O substituting for N at the Σ3 (112)[1-10] symmetric tilt grain boundary in rock-salt TiN (one solute atom per 0.88 nm²) was studied in PBEsol (remark: not checked against measurements), where its energy change on moving the solute from a substitutional site in bulk TiN to the most stable segregation site equals -0.69 eV.